DFT results

According to AM05, tetragonal K2HfCl4Br2 (space group I4/m) (remark: doubtful) has a conduction-band effective mass of 2.01 m_e.
According to WC, cubic LiZrPdAl (space group F-43m) has a conduction-band effective mass of 1.02 m_e.